FeSi (Pm-3m), (110) surface, 9.7 Å film by DFT-r2SCAN → surface energy γ 1.92 J/m^2
Si3CSn2 (Cm), (010) surface, 7.7 Å film by r²SCAN+SOC → surface energy γ 1.16 J/m^2
Cs2NiH4 (I4/mmm), (100) surface, 15.2 Å film by MACE-MPA-0 (machine-learned potential) → surface energy γ 0.26 J/m^2
Ta2NbC3 (Cmcm), (001) surface, 6.7 Å film by DFT-r2SCAN → surface energy γ 1.63 J/m^2
MgAg4Al2 (R-3m), (0001) surface, 20.8 Å film by r²SCAN+rVV10 (remark: doubtful: it includes the strain energy of another functional's geometry) → surface energy γ 0.95 J/m^2
(11-20) AlP3 surface (R-3m, #166), 10.6 Å film by HSE12 (remark: doubtful: it includes the strain energy of another functional's geometry) → surface energy γ 0.73 J/m^2
(010) InAl4As2Sb3 surface (Cm, #8), 8.5 Å film by DFT (LDA) (remark: doubtful: it includes the strain energy of another functional's geometry) → surface energy γ 0.68 J/m^2
Zr2Sb (I4/mmm), (100) surface, 10.2 Å film by DFT-r2SCAN → surface energy γ 1.58 J/m^2
(11-20) YNi2In surface (R-3m, #166), 8.8 Å film by DFT-r2SCAN → surface energy γ 1.47 J/m^2
(010) Ag2CdGeSe3Te surface (Cm, #8), 4.2 Å film by HISS (remark: doubtful: it includes the strain energy of another functional's geometry) → surface energy γ 0.41 J/m^2
(10-10) Mg2MnPd3 surface (P-3m1, #164), 3.8 Å film by DFT-PBEsol (remark: not the ground state) → surface energy γ 1.58 J/m^2
(010) ordered Ga0.4Al0.6As surface (Cm, #8), 4.0 Å film by DFT-HSE06 → surface energy γ 0.60 J/m^2